At the DFT-r2SCAN level, cadmium incorporated on the silicon sublattice in quartz (silica) (P3_221, no. 154) (N↑ − N↓ equivalent to 0 μB at q = 0 and 1 μB at q = -1) (remark: it has rearranged away from the named sites; this method missed its lab check) shows a (−1/0) charge transition level above the VBM of 1.49 eV and a (−1/0) charge transition level below the CBM of 5.11 eV.